1. LaLuAg2Te4 (Cmm2): r2SCAN+rVV10 (remark: without LO-TO splitting) highest optical phonon frequency at Γ 152 cm⁻¹
2. TlI3 (R-3m): r2SCAN+rVV10 (remark: without LO-TO splitting) highest optical phonon frequency at Γ 126 cm⁻¹
3. CaPO3 (C2/m): r2SCAN meta-GGA (remark: without LO-TO splitting) highest optical phonon frequency at Γ 1052 cm⁻¹
4. Na2CaC2O6 (P1): r2SCAN meta-GGA (remark: without LO-TO splitting) highest optical phonon frequency at Γ 1479 cm⁻¹